Calculated properties

LC-ωPBE-D3(BJ)/SMD//B3LYP-D4 predicts that the oxidation of the Si-Si bond in the silicon cluster model Si(SiH3)2(OH)-SiH3 by Br2 in aqueous solution (3 additional explicit water molecules, 1 M etchant, single-step oxidation) (remark: this method missed its lab check) has a ΔG‡ at 25 °C (maximum rise in G from the reactants or any prior minimum) of 89.4 kJ/mol and a lg(k/s⁻¹) per bond from Eyring theory at 25 °C and c(etchant) = 1 mol/L of -2.9.
ωB97M-V/C-PCM//B3LYP-D4 predicts that the wet-etch step in which aqueous F⁻ breaks the Si-Ge bond of the SiGe cluster model SiH(GeH3)F-GeH3 (microsolvated by 3 extra waters, 1 mol/L etchant, associative route) (remark: this method missed its lab check; ωB97M-V's barriers for Ge and SiGe are far above those from measured etch rates) has a ΔG‡ at 25 °C (maximum rise in G from the reactants or any prior minimum) of 40.5 kJ/mol and a lg(k/s⁻¹) per bond from Eyring theory at 25 °C and c(etchant) = 1 mol/L of 5.7.
ωB97M-V/C-PCM//B3LYP-D4 gives Si–O bond cleavage in Si(OSiH3)2(OH)-OSiH3 (a cluster model of SiO2) by H2SO4 in aqueous solution (1 M pre-complexed etchant, +3 explicit H2O, associative route) (remark: this method missed its lab check) a ΔG‡ at 25 °C (maximum rise in G from the reactants or any prior minimum) of 68.3 kJ/mol and a log10 k (Eyring, per bond, k in s⁻¹, 25 °C, 1 M preassociated etchant) of 0.8.
PBE0-D3(BJ)/SMD//B3LYP-D4 predicts that the Si-N bond-breaking reaction in wet etching of silicon nitride by aqueous F⁻ (cluster model Si(NH2)2(OH)-NH2) (microsolvated by 3 extra waters, 1 mol/L etchant, associative route) (remark: this method missed its lab check; ωB97M-V's Si-N barriers are far below those from measured etch rates) has a ΔG‡ at 25 °C (maximum rise in G from the reactants or any prior minimum) of 60.8 kJ/mol and a lg(k/s⁻¹) per bond from Eyring theory at 25 °C and c(etchant) = 1 mol/L of 2.1.